DFT results

We ran TASK on r2SCAN geometries on GaAlAs2 (P-4m2) with Be on 12.5% of the Al sites (1.4×10²¹ cm⁻³) (ordered alloy, periodic array of neutral dopants, at the undoped r2SCAN lattice, no spin-orbit coupling) (remark: not checked against measurements) and found that its Fermi level below the valence band edge (undoped host with as many holes in jellium) is 0.294 eV.